Simulation summary

Within DFT (r2SCAN), LaPt2GaAl (space group P4/nmm) (remark: elastically unstable) is found to have an elastic constant (C11) of 125 GPa, an elastic constant (C12) of 109 GPa, an elastic constant (C13) of 117 GPa, an elastic constant (C33) of 167 GPa, an elastic constant (C44) of 49.3 GPa and an elastic constant (C66) of -24.2 GPa.
Within DFT (r2SCAN), Ti2VIr (space group P42/mmc) is found to have an elastic constant (C11) of 316 GPa, an elastic constant (C12) of 116 GPa, an elastic constant (C13) of 145 GPa, an elastic constant (C33) of 357 GPa, an elastic constant (C44) of 58.1 GPa and an elastic constant (C66) of 75.2 GPa.